| Crystal | Space group | System | Functional | Result |
|---|---|---|---|---|
| MnCu3Al4 | No. 123 | V_Cu⁰ defect (next to 8 Al, 5 Cu and 1 Mn), 32-atom cell | DFT (PBEsol) | density of states N(E) averaged over approximately E_F ± 0.4 eV 0.436 states/eV per atom; spin polarisation near the Fermi level -35.74 %; total magnetic moment per cell 5.284 Bohr magnetons; maximum local spin moment 1.441 Bohr magnetons |
| gray antimony (Sb) | - | - | r²SCAN+SOC | density of states N(E) averaged over approximately E_F ± 0.4 eV 0.161 states/eV per atom |